First-principles data

| formula | space group | functional | calculated band gap by G0W0 [eV] | width of the top group of valence bands by G0W0 [eV] | calculated excess of G0W0's gap over the width of the top valence bands [eV] | experiment |
|---|---|---|---|---|---|---|
| antimony telluride | Pnma, orthorhombic | G0W0 for the filled bands (from r2SCAN, with r2SCAN's spin-orbit coupling) | 0.50 | 5.22 | -4.71 | Sb2Te3 (tetradymite, R-3m): band gap = 0.3 eV (298 K) |
| ZrOSe | P213, cubic | G0W0 for the filled bands (from r2SCAN, with r2SCAN's spin-orbit coupling) | 3.06 | 5.75 | -2.69 | - |